First-principles data

[r2SCAN] Ca₃IrIn intermetallic (Fmmm): unscreened plasma energy of free electrons = 3.84 eV, least unscreened plasma energy over polarisations = 2.88 eV, lowest plasmon = 10.96 eV, plasmonic quality −ε1/ε2 at 633 nm = 0.51, sunlight absorbed by an opaque piece = 41 %, daylight through a 10 nm film = 38 %
[r2SCAN] Ca₃Ni₂Sn₃ intermetallic (Cmcm): unscreened plasma energy of free electrons = 3.37 eV, least unscreened plasma energy over polarisations = 2.68 eV, lowest plasmon = 12.96 eV, sunlight absorbed by an opaque piece = 47 %, daylight through a 10 nm film = 31 %, width of hyperbolic range = 0.00 eV
[r2SCAN] Pd₅PtAu₆ intermetallic (Immm): unscreened plasma energy of free electrons = 6.06 eV, least unscreened plasma energy over polarisations = 5.96 eV, plasmonic quality −ε1/ε2 at 633 nm = 0.51, sunlight absorbed by an opaque piece = 33 %, daylight through a 10 nm film = 29 %, width of hyperbolic range = 0.00 eV
[r2SCAN] BaPd₂Al intermetallic (R3̄m): unscreened plasma energy of free electrons = 4.68 eV, least unscreened plasma energy over polarisations = 2.51 eV, lowest plasmon = 6.30 eV, plasmonic quality −ε1/ε2 at 633 nm = 0.50, sunlight absorbed by an opaque piece = 38 %, daylight through a 10 nm film = 46 %
[r2SCAN] La₄Zn₃In intermetallic (R3̄m): unscreened plasma energy of free electrons = 3.34 eV, least unscreened plasma energy over polarisations = 3.14 eV, lowest plasmon = 11.70 eV, plasmonic quality −ε1/ε2 at 633 nm = 0.16, sunlight absorbed by an opaque piece = 39 %, daylight through a 10 nm film = 21 %
[r2SCAN] barium palladium phosphide (BaPd₂P₂) (P4/mmm): unscreened plasma energy of free electrons = 4.47 eV, least unscreened plasma energy over polarisations = 3.46 eV, lowest plasmon = 12.58 eV, sunlight absorbed by an opaque piece = 54 %, daylight through a 10 nm film = 52 %, width of hyperbolic range = 0.00 eV
[r2SCAN] LaYPd5Ge2 (P4/mmm): unscreened plasma energy of free electrons = 3.58 eV, least unscreened plasma energy over polarisations = 3.44 eV, lowest plasmon = 12.83 eV, plasmonic quality −ε1/ε2 at 633 nm = 0.10, sunlight absorbed by an opaque piece = 43 %, daylight through a 10 nm film = 22 %
[r2SCAN] Y₃Ga₅ intermetallic (Cmcm): unscreened plasma energy of free electrons = 3.20 eV, least unscreened plasma energy over polarisations = 2.56 eV, lowest plasmon = 13.86 eV, plasmonic quality −ε1/ε2 at 633 nm = 0.03, sunlight absorbed by an opaque piece = 42 %, daylight through a 10 nm film = 27 %
[r2SCAN] FeRuIrGa intermetallic (F4̄3m): unscreened plasma energy of free electrons = 4.96 eV, lowest plasmon = 20.27 eV, sunlight absorbed by an opaque piece = 45 %, daylight through a 10 nm film = 15 %, mean interband ε2 from 800 to 2500 nm = 14
[r2SCAN] platinum germanide (Pt₂Ge₅) (C2/c): unscreened plasma energy of free electrons = 3.43 eV, least unscreened plasma energy over polarisations = 2.23 eV, lowest plasmon = 18.14 eV, sunlight absorbed by an opaque piece = 41 %, daylight through a 10 nm film = 15 %, width of hyperbolic range = 0.00 eV
[r2SCAN] yttrium titanium carbide (YTiC₂) (P6₃/mmc): unscreened plasma energy of free electrons = 3.74 eV, least unscreened plasma energy over polarisations = 3.35 eV, lowest plasmon = 14.08 eV, interband onset = 0.77 eV, sunlight absorbed by an opaque piece = 62 %, daylight through a 10 nm film = 51 %
[r2SCAN] ZrRuIrSn intermetallic (I4̄m2): unscreened plasma energy of free electrons = 4.60 eV, least unscreened plasma energy over polarisations = 1.64 eV, lowest plasmon = 15.81 eV, sunlight absorbed by an opaque piece = 46 %, daylight through a 10 nm film = 18 %, width of hyperbolic range = 1.11 eV
[r2SCAN] Mg₂RhPt intermetallic (Fm3̄m): unscreened plasma energy of free electrons = 6.32 eV, lowest plasmon = 15.72 eV, plasmonic quality −ε1/ε2 at 633 nm = 0.60, sunlight absorbed by an opaque piece = 34 %, daylight through a 10 nm film = 28 %, mean interband ε2 from 800 to 2500 nm = 23
[r2SCAN] Fe₂NiAl intermetallic (F4̄3m): unscreened plasma energy of free electrons = 5.62 eV, lowest plasmon = 16.98 eV, plasmonic quality −ε1/ε2 at 633 nm = 0.08, sunlight absorbed by an opaque piece = 41 %, daylight through a 10 nm film = 24 %, mean interband ε2 from 800 to 2500 nm = 21
[r2SCAN] MgIn intermetallic (I4₁/amd): unscreened plasma energy of free electrons = 8.37 eV, least unscreened plasma energy over polarisations = 8.04 eV, lowest plasmon = 11.34 eV, plasmonic quality −ε1/ε2 at 633 nm = 1.4, sunlight absorbed by an opaque piece = 15 %, daylight through a 10 nm film = 13 %
[r2SCAN] GdCuAl intermetallic (P6̄2m): unscreened plasma energy of free electrons = 3.18 eV, least unscreened plasma energy over polarisations = 2.95 eV, lowest plasmon = 14.06 eV, plasmonic quality −ε1/ε2 at 633 nm = 0.04, sunlight absorbed by an opaque piece = 43 %, daylight through a 10 nm film = 24 %